{"compound": "hexagonal ZnS", "system": "ε_biax = -2% in the (0001) plane", "observed": "unstrained ZnS (2H, P63mc): band gap = 3.91 eV (2 K, gap at Gamma)", "method": "PBEsol+D3(BJ)", "calculated min. direct gap [eV]": 1.946}
{"compound": "Mo2Se3Te", "system": "freestanding sheet", "method": "GGA-PBEsol", "average electron effective mass [m_0]": 0.62}
{"compound": "Hf3RuNi2Ge3", "space_group": "Amm2", "method": "GGA-PBE", "maximum local spin moment [Bohr magnetons]": 0.000}
{"compound": "Zn2Cd2SeTe3", "space_group": "C2", "method": "GGA-PBEsol", "volume [A^3/atom]": 29}